First-principles data

When the (100) surface of ScAlGe in P4/nmm (11.6 Å film) is calculated with r²SCAN, the surface energy is 1.2 J/m².
When the (100) tetragonal AuYO surface in P4/nmm, no. 129 (thickness t = 5.7 Å) is calculated with SG4 (remark: doubtful: it includes the strain energy of another functional's geometry), the surface energy is 1.1 J/m².
When the (10-10) hexagonal Ga3PtSr3Ge2 surface in P-62m, no. 189 (thickness t = 12.4 Å) is calculated with MACE-MPA-0 (machine-learned potential), the surface energy is 0.6 J/m².
When the (010) orthorhombic Hf5C4N surface in Immm, no. 71 (thickness t = 9.2 Å) is calculated with r²SCAN, the surface energy is 1.8 J/m².
When the (110) surface of Hf5Te4 in I4/m (15.0 Å film) is calculated with r²SCAN+rVV10, the surface energy is 0.7 J/m².
We ran r²SCAN on the (001) surface of TaNO in C2/m (19.2 Å film) and found that its surface energy is 1.2 J/m².
We ran MACE-MPA-0 (machine-learned potential) on the (10-10) hexagonal NiMn5 surface in P-62m, no. 189 (thickness t = 14.8 Å) and found that its surface energy is 2.4 J/m².
When the (110) cubic ZnYMgCa surface in F-43m, no. 216 (thickness t = 10.4 Å) is calculated with LDA (remark: doubtful: it includes the strain energy of another functional's geometry), the surface energy is 0.9 J/m².
We ran SevenNet-0 (machine-learned potential) on the (100) tetragonal Rh2SrSiAs surface in I4mm, no. 107 (thickness t = 6.2 Å) and found that its surface energy is 1.0 J/m².
When the (100) surface of CoNi2Cu in I4/mmm (5.2 Å film) is calculated with r²SCAN, the surface energy is 2.2 J/m².
We ran rSCAN on the (10-10) surface of CsC8 in P6/mmm (8.6 Å film) (remark: doubtful: it includes the strain energy of another functional's geometry) and found that its surface energy is 2.6 J/m².
When the (001) monoclinic BiCuO3 surface in P2_1/c, no. 14 (thickness t = 4.2 Å) is calculated with GGA-PBEsol, the surface energy is 0.4 J/m².
We ran PET-OMat-S (machine-learned potential) on the (11-20) trigonal ordered Cd0.5Hg0.5Te surface in P3m1, no. 156 (thickness t = 9.2 Å) and found that its surface energy is 0.1 J/m².
We ran LDA on the (110) tetragonal NiMgN surface in P4/mmm, no. 123 (thickness t = 8.8 Å) (remark: doubtful: it includes the strain energy of another functional's geometry) and found that its surface energy is 1.0 J/m².
When the (11-20) hexagonal NaIBr2 surface in P6_3/mmc, no. 194 (thickness t = 6.9 Å) is calculated with HSE06, the surface energy is 0.1 J/m².
We ran SevenNet-0 (machine-learned potential) on the (0001) surface of TaGe2 in P6222 (6.7 Å film) and found that its surface energy is 1.2 J/m².
We ran PET-OMat-S (machine-learned potential) on the (11-20) surface of AuSnBi in P3m1 (8.4 Å film) and found that its surface energy is 0.5 J/m².
When the (001) orthorhombic La3GeS2 surface in Immm, no. 71 (thickness t = 18.8 Å) is calculated with LDA (remark: doubtful: it includes the strain energy of another functional's geometry), the surface energy is 1.0 J/m².
We ran GGA-PBEsol on the (010) orthorhombic CdCaBaPAs surface in Cmc2_1, no. 36 (thickness t = 8.6 Å) and found that its surface energy is 0.7 J/m².
When the (100) orthorhombic AlCu3Ti2 surface in Cmmm, no. 65 (thickness t = 4.1 Å) is calculated with BEEF-vdW (remark: doubtful: it includes the strain energy of another functional's geometry), the surface energy is 1.7 J/m².
When the (010) monoclinic Ba2N2F surface in C2/c, no. 15 (thickness t = 8.2 Å) is calculated with BLYP (remark: doubtful: it includes the strain energy of another functional's geometry), the surface energy is 0.5 J/m².
When the (0001) alpha-Ga2O3 surface (thickness t = 9.0 Å) is calculated with r²SCAN+D3(BJ) (remark: doubtful: it includes the strain energy of another functional's geometry), the surface energy is 1.7 J/m².
When the (001) orthorhombic RhMg2Sr surface in Cmcm, no. 63 (thickness t = 12.0 Å) is calculated with GGA-PBEsol, the surface energy is 0.8 J/m².
When the (010) orthorhombic NiMnGe surface in Pnma, no. 62 (thickness t = 3.6 Å) is calculated with HSE06 (remark: doubtful: it includes the strain energy of another functional's geometry), the surface energy is 1.3 J/m².
We ran SCAN+rVV10 on the (001) surface of KGaSe2 in C2/c (10.7 Å film) (remark: doubtful: it includes the strain energy of another functional's geometry) and found that its surface energy is 0.4 J/m².
We ran GGA-PBEsol on the (11-20) rhombohedral InZnF6 surface in R-3, no. 148 (thickness t = 5.3 Å) and found that its surface energy is 0.4 J/m².
When the (110) monoclinic MgSr8Ba2 surface in C2/m, no. 12 (thickness t = 6.1 Å) is calculated with PET-MAD-S 1.6 (machine-learned potential), the surface energy is 0.4 J/m².
When the (100) tetragonal AlAuTa2 surface in I4/mmm, no. 139 (thickness t = 7.8 Å) is calculated with GGA-PBEsol, the surface energy is 2.4 J/m².
We ran LDA on the (100) tetragonal NiCaSb2 surface in P4/nmm, no. 129 (thickness t = 10.8 Å) (remark: doubtful: it includes the strain energy of another functional's geometry) and found that its surface energy is 0.9 J/m².
We ran MACE-MPA-0 (machine-learned potential) on the (100) tetragonal PdMgSrGe2 surface in I-4m2, no. 119 (thickness t = 8.6 Å) and found that its surface energy is 0.8 J/m².
We ran GGA-PBEsol on the (11-20) hexagonal ordered In1.5Al0.5O3 surface in P-6m2, no. 187 (thickness t = 5.1 Å) and found that its surface energy is 1.2 J/m².
When the (110) surface of Sc2ZnN in Cmcm (9.3 Å film) is calculated with r²SCAN, the surface energy is 1.8 J/m².